Within DFT-LDA, manganese sulfide in Cmc2₁, #36 (remark: doubtful) is found to have a conduction-band effective mass of 1.20 m₀.
PbSnSSe in Amm2, #38 was studied in r2SCAN+rVV10 (remark: doubtful), where its conduction-band effective mass equals 0.22 m₀.
calcium metaniobate in P4₂/mnm, #136 (-3.6% (001) biaxial strain, out-of-plane dimension fixed) was studied in GGA-PBEsol, where its conduction-band effective mass equals 1.18 m₀.
SnWO₅ in I4mm, #107 was studied in GGA-PBEsol, where its conduction-band effective mass equals 0.99 m₀.
Within r²SCAN, Cu2S in Pn-3m is found to have a conduction-band effective mass of 0.23 m₀.
Sc5In2N7 in C2/m (-2.25% biaxial strain in the (001) plane) was studied in GGA-PBEsol, where its conduction-band effective mass equals 0.37 m₀.
KBiZr₂O₆ in Fm3̄m, #225 was studied in GGA-PBE (remark: doubtful), where its conduction-band effective mass equals 0.26 m₀.
Sr₂AlBiO₆ in Fm3̄m, #225 (under 6 GPa) was studied in rev-vdW-DF2, where its conduction-band effective mass equals 0.21 m₀.
Within GGA-PBE, silica in C2, #5 is found to have a conduction-band effective mass of 0.54 m₀. Experimentally, SiO2 (amorphous) has an electron mass of 0.5 m_e (film, tunnelling effective mass, thermally grown thin oxide, Fowler-Nordheim tunnelling).
Within GGA-PBEsol, GeZn₂O₃ in P3m1, #156 is found to have a conduction-band effective mass of 0.80 m₀.
Within GGA-PBE, SnSi₂O₆ in C2, #5 (under 9 GPa) is found to have a conduction-band effective mass of 0.50 m₀.
SbAlP₂ in Cm, #8 was studied in r2SCAN+rVV10, where its conduction-band effective mass equals 0.23 m₀.
MgVAsO₆ in Cm, #8 (uniaxial [001] strain of -0.75%) was studied in GGA-PBEsol, where its conduction-band effective mass equals 2.92 m₀.
Within r2SCAN+D3(BJ), SnGeSi₂O₈ in P3, #143 (under 8 GPa) is found to have a conduction-band effective mass of 0.54 m₀.
A nanosheet of Bi₂Sb₄Se₆Te₃ (ε_biax = +1.2% in plane) was studied in GGA-PBE, where its conduction-band effective mass equals 0.10 m₀.
Within AM05, Rb2HgF4 in I4/mmm (at 1 GPa) is found to have a conduction-band effective mass of 0.61 m₀.